First-principles data

1. La6SnPbO4 (#65): r2SCAN (remark: doubtful: the cell and its end members may not have kept one structure) formation energy referenced to the I4/mmm phases of La3SnO2 and La3PbO2 -0.003 meV per atom